First-principles data

compound; space group; system; theory; remark; result
Bi at the Σ9 (111)/(-1-15)[1-10] asymmetric tilt grain boundary in fcc Cu; -; substituting for Cu 1.4 Å from the boundary plane, one solute atom per 1.00 nm²; r2SCAN; this method missed its lab check; ΔE_seg (bulk Cu substitutional reference, negative = exothermic segregation) -0.69 eV
Si2ON2; Cmc21; F on N's site; DD-RSH-CAM; -; displacement of F from the lattice site in charge state 0 1.25 Å
HCl-covered Si(111)-(2×2) adatom–rest-atom reconstruction (7.8 HCl per nm², starting from the bare surface); -; surface unit cell of 1.53 nm²; r²SCAN+rVV10; "a rebuilt layer, which a real surface needn't reach; this method missed its lab check on level shifts"; ΔV_vac relative to the unmodified surface, referenced to the bulk-like potential in the slab interior 0.63 eV
silanol-terminated SiO2(101) in the α-cristobalite structure, α_OH = 4.9 OH/nm² (single silanols only); -; "reaction O-Co(MeCp)* + H2O → O-Co(OH)* + MeCpH (co-reactant's ligand exchange; following O-H* + Co(MeCp)2 → O-Co(MeCp)* + MeCpH; the grafted Co is bonded to one O and one OH of the surface), surface cell area 1.63 nm²"; r²SCAN+rVV10; "not checked against measurements; the reference surface relaxed to a lower form"; "adsorption energy prior to reaction, negative for binding -0.85 eV; reaction energy with both reactants and products at infinite separation 0.74 eV; ΔE_rxn from the separated reactants to the separated products, at the most favourable site found 0.68 eV; reaction energy from separated reactants to adsorbed products, before desorption -0.56 eV; energy required to desorb the gaseous product 1.30 eV"
HfSiO4; I41/amd; N on O's site, net spin 1 μB at charge 0 and 0 μB at charge -1; HISS; such values missed their lab check; "Franck–Condon energy E_FC in final charge state 0, from the ground-state geometry of initial charge state -1 1.36 eV; S (q = 0, from the q = -1 geometry) 34; accepting-mode phonon energy ħΩ for charge state 0, along the 0/-1 configuration coordinate 34 meV; Franck–Condon energy E_FC in final charge state -1, from the ground-state geometry of initial charge state 0 1.35 eV; S (q = -1, from the q = 0 geometry) 32; accepting-mode phonon energy ħΩ for charge state -1, along the 0/-1 configuration coordinate 36 meV"
interstitial H in amorphous Al-Sn-Zn oxide (Al:Sn:Zn = 1:2:4); -; -; HSE06 (relaxed in HSE06); "a learned potential made the glass; not checked against measurements"; inter-site standard deviation of the lowest single-step proton migration barrier between O atoms, charge +1 0.24 eV
elementary step HCOOH* → CHOH* + O* on (CH3)3CN-covered Mo(110) with 2.9 preadsorbed (CH3)3CN per nm²; -; 1.75 nm² surface supercell; harmonic transition-state theory on rev-vdW-DF2; "this method missed its lab check on clean surfaces' barriers; any barrier to entering the layer is left out"; log₁₀ of the reaction probability per gas-surface collision at 300 °C, without blocking by the layer 0.0
aqueous conversion of [Cu(C8H4O4)(H2O)5] (octahedral, doublet, ligand bound by 1 carboxyl O) to [Cu(C8H4O4)(H2O)3] (square pyramidal, doublet, ligand bound by 2 carboxyl O); -; "balanced by liquid water; ligand, in any protonation state: phthalate"; LC-ωPBE-D3(BJ)/SMD//B3LYP-D4 with no outer waters; not checked against measurements; standard Gibbs free energy change at 25 °C -28.3 kJ/mol
an Al vacancy near the interface of Al2O3 on Al0.25Ga0.75N(0001); -; 6.0 Å into the Al0.25Ga0.75N from interface 1, the Ga face, (0001), of Al0.25Ga0.75N against Al2O3, at a site bonded to 4 N; HSE06; "one site in one model; the defect moves or rebonds away from this site; this method missed its lab check"; spacing of the (q/q−1) and (q+1/q) charge transition levels, U_eff = ε(q/q−1) − ε(q+1/q), at q = +3 0.96 eV
a Si dangling bond (backed by two Si and one O) near the interface of HfSiO4 on Si(001); -; 0.7 Å into the Si from interface 1, the upper (001) face of Si against HfSiO4, total charge -1, reaction: Si-H + H in a bond of the channel → bare Si + H2; HSE06 + transition-state theory with a kT/h prefactor; "one path at one site in one model; the bonds that change differ from those named; the reactants have a lower arrangement; this method missed its lab check"; "lg(k_f/s⁻¹), ZPE-corrected, at 125 °C 2.5; lg(k_f/s⁻¹), ZPE-corrected, at 400 °C 7.0"
polar orthorhombic (Pca21) HfO2 with Sr on 3.12% of the cation sites, compensating vacancies on 1.56% of the O sites and uncompensated vacancies on 3.12% of the O sites; -; stress-free, one quasi-random Hf31SrO61 cell, uniform polarization reversal with oxygen crossing the cation planes, through Pbcm; PBEsol; not checked against measurements; "ferroelectric switching energy barrier 157.7 meV per formula unit; energy of the switched state relative to the initial state, with the dopant sites unchanged 12.9 meV per formula unit; P_sp (half the switching charge along c) 65.6 μC cm⁻²"
W; Im-3m; O atom adsorption on the (110) surface, unreconstructed vicinal (5 4 -1) face with terraces 11.6 Å across, ledges along [1-11] decorated with one O per 8.2 Å, each binding to 2 W of the edge row; RPBE on rescaled PBEsol geometries; not checked against measurements; relative energy ΔE with respect to the most favorable terrace site -0.45 eV
Si(001)–HfO2 interface; -; "O atom (bonded to 1 B at 1.33 Å and 1 Si at 1.66 Å with an angle of 145°; bonded to the added B; 0.3 Å into the Si from the interface) at a Si dangling bond (backed by two Si and one O) with B in place of the Si (charge 0; 1.1 Å into the Si from the interface) in a stack"; r²SCAN ΔSCF on HSE06 geometries; "atoms' shifts narrowly missed their lab check; one small model of the interface"; defect-induced shift in the O 1s binding energy of the same atom 0.46 eV
polar orthorhombic (Pca21) Hf0.25Zr0.75O2 with Ti on 6.25% of the cation sites; -; stress-free, one quasi-random Zr23Hf7Ti2O64 cell; r²SCAN+rVV10; not checked against measurements; mean optical dielectric constant 5.10
zinc-blende GaP; F-43m; Sb substitutional on Ga, M_tot = 0 μ_B at q = 0, M_tot = 1 μ_B at q = -1; HSE06; "from an extrapolated curve; such barriers missed their lab check, and real ones can be far lower"; Marcus barrier for electron capture in charge state 0 0.03 eV
TaSi2; P6_222; Be in solid solution, chemical-potential range limited by precipitation of the pure elements or by vacancies forming spontaneously, without other compounds as competing phases; r2SCAN; this method missed its lab check; "equilibrium activation energy Q for diffusion via Si vacancies in the Ta-rich limit, measured from its lowest-energy site 2.33 eV; activation energy for Si-vacancy-mediated diffusion at equilibrium under Si-rich conditions, referenced to the most stable site 3.02 eV"
hydroxylated monoclinic HfO2 (001) with a bridging OH density of 7.6 nm⁻²; -; "reaction O-H* + (O)2Zr(NMe2)2* → (O)3Zr(NMe2)* + HNMe2 (later ligand exchange; following O-H* + Zr(NMe2)4 → O-Zr(NMe2)3* + HNMe2 and then O-H* + O-Zr(NMe2)3* → (O)2Zr(NMe2)2* + HNMe2; the grafted Zr is bonded to three O of the surface), 1.06 nm² surface cell"; r²SCAN+rVV10; "this method missed its lab check on barriers; may be largely strain"; "reaction barrier 0.81 eV; reverse energy barrier from the product state before desorption 1.14 eV; largest energy rise from any state to any later state along the reaction coordinate, including product desorption 1.20 eV"
c-BN; -; Mg-O pair (Mg(B)–O(N)), charge 0, atom: Mg with 1 O at 1.81 Å and 3 N at 1.82 Å, part of the defect; r²SCAN ΔSCF; "such values missed their lab check, which had only other elements; the frozen core may make Mg's shifts 10 to 20% too large"; "Mg 2p core-level binding energy shift relative to substitutional Mg on the B site in charge state -1 1.43 eV; initial-state Mg 2p binding-energy shift with respect to the Mg_B defect with charge -1 1.33 eV; final-state screening term in ΔE_B(Mg 2p) relative to Mg_B(q = -1) 0.10 eV"
TiSi2; Cmcm; dissolved Sb, rich limits set by the pure elements or spontaneous vacancies, ignoring other compounds; optB86b-vdW on r²SCAN geometries; not checked against measurements; "Q_int (equilibrium, Ti-rich, from the most stable site) 7.64 eV; Q_int (equilibrium, Si-rich, from the most stable site) 6.79 eV"
the gas-phase oxygen transfer Pt(CH3)2(CO) + N2O → PtO(CH3)2(CO) + N2; -; -; transition-state theory with Eckart tunneling on ωB97M-V//ωB97X-D3(BJ); "this method missed its lab check on rates; a lower saddle may exist; a far lower saddle may exist"; "log10 of the fraction of collisions leading to reaction at 100 °C (high-pressure limit) -23.0; log10 of the fraction of collisions leading to reaction at 200 °C (high-pressure limit) -18.9; log10 of the fraction of collisions leading to reaction at 300 °C (high-pressure limit) -16.2; log10 of the fraction of collisions leading to reaction at 400 °C (high-pressure limit) -14.3"
cubic Dy2O3; -; Zr substitutional on Dy, Wyckoff 8a site with 6 O neighbours, mean distance 2.28 Å, chemical potentials set to the elemental phases; r²SCAN with HSE06 band edges; "the guest's 4f shell is frozen; not checked against measurements"; formation energy (E_F = E_g/2) -0.63 eV
H3PO4-mediated Si–N bond scission in the SiCN model cluster Si(OH)3-N(CH3)SiH3 in water; -; plus 3 explicit H2O, etchant conc. 1 M, proceeding associatively; LC-ωPBE-D3(BJ)/SMD//B3LYP-D4; this method missed its lab check; "ΔG_RC relative to isolated reactants (T = 25 °C) 9.6 kJ/mol; relative Gibbs energy of TS1 (Si-O formation, 25 °C, separated reactants taken as zero) 32.9 kJ/mol; Gibbs free energy change for forming the intermediate adduct from the separated reactants at 25 °C -2.2 kJ/mol; relative free energy of the product complex (PC) at 25 °C, with the sum of the isolated reactants set to zero -54.7 kJ/mol"
Ta-doped InGaZnO4 (R3m, 4% of In sites, 4.9×10²⁰ cm⁻³); -; crystal with separate Ga and Zn layers, neutral dopants in a periodic supercell, undoped r2SCAN lattice parameters, without SOC; TASK on r²SCAN geometries; not checked against measurements; "average energy above the valence band maximum of the Ta d level in the conduction band 4.04 eV; energy above the valence band edge of the bottom of the conduction-band Ta d level 3.76 eV; top of the Ta-derived d level resonant in the conduction band, referenced to E_v 4.21 eV; electron occupancy of the resonant Ta d level in the CB 0.0 %; Ta contribution to the Ta d-derived level in the conduction band 60 %"
a-In–Ga–Zn–O with cation ratio In:Ga:Zn = 2:1:3; -; hydroxyl's O at interstitial H (charge +1); r²SCAN with half a core hole; "such values missed their lab check; a learned potential made the glass; some sites include a lasting rearrangement of the glass"; "mean O K-edge threshold shift with respect to the defect-free structure at the same site, 5 sites bonded to 1 In, 1 Ga and 1 Zn 1.86 eV; O K-edge XANES onset energy shift with respect to the same atom in the defect-free host, averaged over the 5 sites where the absorber is bonded to 1 In and 2 Zn 2.07 eV; averaged shift in the absorption threshold energy of the O K edge relative to the same atom without the defect, 5 sites bonded to 3 Zn 2.30 eV; defect-induced shift of the O K-edge XANES centroid for the same atom (mean of 29 sites) 1.42 eV; O K-edge XANES centroid shift vs. the same atom without the defect (min of 29 sites) 0.72 eV; change in centroid energy of an atom's O K-edge absorption on introducing the defect, highest of 29 sites 1.84 eV"
reactant complex of the gas-phase protolysis Ti(N(CH3)2)2Cl2 + N2H4 → Ti(N(CH3)2)2(NH2NH)Cl + HCl; -; spin singlet; ωB97M-V//ωB97X-D3(BJ); not checked against measurements; enthalpy relative to the separated reactants at 298 K -62.4 kJ/mol
parallel-plate capacitor of wurtzite-type Al0.86B0.14N(0001) with both Pt(111) plates grounded; -; sharp-interface monodomain model, 8 cation planes, ordered supercell with zigzag minority-cation chains, Pt (fcc, Fm-3m) strained to the film's in-plane cell; HSE06 band edges on the r²SCAN+rVV10 line-up; "this method missed its lab check; an electrode reconstructed"; "electron barrier Φ_e at the interface with negative bound polarization charge 3.96 eV; Φ_n (P pointing toward the interface) 3.91 eV; p-type Schottky barrier with polarisation pointing away from the interface 1.95 eV; p-type SBH (polarization into the interface) 1.99 eV"
elementary step CH3OH* → CH3O* + H* on CO-covered Ir(111) with 3.9 preadsorbed CO per nm²; -; 1.03 nm² surface supercell; rev-vdW-DF2; "this method missed its lab check on clean surfaces' barriers; any barrier to entering the layer is left out"; energy of the activated complex relative to the reactant in the gas phase 0.14 eV
elementary step SiH3Cl* → SiH3* + Cl* on NiSi2(111) (Si termination) with PF3 pre-adsorbed at 1.7 per nm²; -; 1.15 nm² surface supercell; harmonic transition-state theory on RPBE//rev-vdW-DF2; "an adsorbed state may be short-lived; only an estimate, as no saddle converged"; common logarithm of the rate constant of the back reaction in s⁻¹ per site, at 300 °C and unit coverages -2.8
InGaZnO4 (amorphous, quench rate = 3 K/ps); -; "O atom (bonded to 1 In, 1 Ga and 2 Zn; 3.66 Å from the defect) at interstitial H (charge +1; as a hydroxyl; nearest metals In at 2.6 Å, In at 2.6 Å, In at 2.6 Å, Zn at 2.7 Å and Zn at 3.0 Å)"; HSE06 on r²SCAN geometries; "such values missed their lab check; a learned potential made the glass"; ¹⁷O quadrupolar coupling constant C_Q 3.06 MHz
Fe/β-Si3N4(0001) (single adatom, clean surface); -; -; transition-state theory on HSE06//r²SCAN+rVV10 with r²SCAN+rVV10's prefactor; "the same calculation in r2SCAN+rVV10 missed its lab check on barriers; the surface is metastable, as it has a lower form"; "single-path hopping rate in the most favorable direction at 25 °C 9.7e-14 s⁻¹; single-path hopping rate in the most favorable direction at 100 °C 1.3e-08 s⁻¹; single-path hopping rate in the most favorable direction at 250 °C 0.0096 s⁻¹; single-path hopping rate in the most favorable direction at 400 °C 17 s⁻¹"
amorphous Ga-Zn mixed oxide with a molar Ga-to-Zn ratio of 1:1; -; O atom (neighbours Ga at 1.83 Å (which has 4 O), Ga at 1.83 Å (4 O), Zn at 2.05 Å (5 O)), pristine, quenched model 1, 1 eV broadening, energies calibrated against the measured ZnO peak; LAK with a full core hole on r²SCAN geometries; "such values missed their lab check; a learned potential made the glass"; "onset energy of the oxygen K-edge NEXAFS spectrum at the 0.25 Mb level 532.46 eV; normalized first moment of the O K-edge XAS spectrum over 528–548 eV 538.64 eV; 1st peak energy in O K-XANES (of 3 peaks) 535.4 eV; energy of the 2nd of 3 maxima in the oxygen K-edge X-ray absorption spectrum 537.9 eV; hν at O K-edge XAS peak 3 of 3 541.0 eV"
surface reaction CH3OH(ads) → CH3O(ads) + H(ads) on Cp-covered Ru(0001) (1.9 Cp nm⁻²); -; 1.59 nm² surface supercell; harmonic transition-state theory on optB88-vdW//rev-vdW-DF2; the same calculation in rev-vdW-DF2 missed its lab check on clean surfaces' barriers; "log10 of the forward rate constant in s⁻¹ at 200 °C 9.2; log10 of the forward rate constant in s⁻¹ at 300 °C 9.8; log10 of the forward rate constant in s⁻¹ at 400 °C 10.2; common logarithm of the rate constant of the back reaction in s⁻¹ per site, at 300 °C and unit coverages 3.6"